V3Zr2Si4 (space group #14) by r²SCAN -> elongation of the equilibrium shape 1.02, flatness of the equilibrium shape 1.08, share of the equilibrium shape on its main form of face 19 %, mean surface energy of the equilibrium shape 2.294 J/m², formation energy of a 5 nm particle -0.567 eV per atom, sphericity of the equilibrium shape 0.96
ordered Mg0.25Hg0.5Zn0.25Te (space group #82) by r²SCAN+rVV10 -> elongation of the equilibrium shape 1, flatness of the equilibrium shape 1.02, share of the equilibrium shape on its main form of face 63 %, mean surface energy of the equilibrium shape 0.35 J/m², formation energy of a 5 nm particle -0.364 eV per atom, sphericity of the equilibrium shape 0.91